formula	system	method	remark	closest selenium–oxygen distance, charge state +2 [Å]	distance of the Se atom from the lattice site, charge +2 [Å]	closest selenium–silicon distance, charge state 0 [Å]	distance of the Se atom from the lattice site, charge 0 [Å]	closest selenium–silicon distance, charge state -2 [Å]	distance of the Se atom from the lattice site, charge -2 [Å]
zircon-type ZrSiO₄	Se atom occupying an O lattice site (Se_O)	HSE06	this charge state isn't settled	1.82	0.72	2.10	0.49	2.44	0.33